Within HSE06, TaTi3Mo2 (P4/mmm) is found to have a D(E) averaged from about 0.4 eV below to about 0.4 eV above E$_{F}$ of 1.069 states/eV per atom.
Within HSE06, a neutral iridium vacancy (8-fold site) in orthorhombic Ir$_{6}$CoGa$_{5}$ (Immm) (supercell of 24 atoms) is found to have a D(E) averaged from about 0.4 eV below to about 0.4 eV above E$_{F}$ of 0.185 states/eV per atom, a spin polarization around the Fermi energy of -10.62 %, a net spin magnetization integrated over the cell of 5.204 μ_B and a max. atomic spin moment m$_{s}$ of 2.367 μ_B.
Y substituting for Mg in AlB2-type MgB2 (P6/mmm) (1 in 8) was studied in r²SCAN+SOC, where its D(E) averaged from about 0.4 eV below to about 0.4 eV above E$_{F}$ equals 0.193 states/eV per atom.
Within LDA, tin-site bismuth (12-fold site) in tetragonal Pt$_{5}$Sn$_{2}$ (P4/mmm) (with 25% bismuth) is found to have a D(E) averaged from about 0.4 eV below to about 0.4 eV above E$_{F}$ of 0.381 states/eV per atom.
Within r²SCAN+SOC, Ir8Rh4Co4Al15Ga (R3m) is found to have a D(E) averaged from about 0.4 eV below to about 0.4 eV above E$_{F}$ of 0.366 states/eV per atom.
Within PBEsol, aluminum-site nickel (4-fold site) in monoclinic La$_{2}$PdAl$_{2}$ (C2/m) (site fraction 1/12) is found to have a D(E) averaged from about 0.4 eV below to about 0.4 eV above E$_{F}$ of 0.770 states/eV per atom.
Within r²SCAN, tetragonal ScMn$_{4}$P$_{2}$ (P4$_{2}$/mnm) is found to have a D(E) averaged from about 0.4 eV below to about 0.4 eV above E$_{F}$ of 0.810 states/eV per atom.
Within PBEsol, cubic VFeCoGa (F$\bar{4}$3m) is found to have a D(E) averaged from about 0.4 eV below to about 0.4 eV above E$_{F}$ of 0.861 states/eV per atom, a spin polarization around the Fermi energy of 43.95 % and a max. atomic spin moment m$_{s}$ of 0.564 μ_B.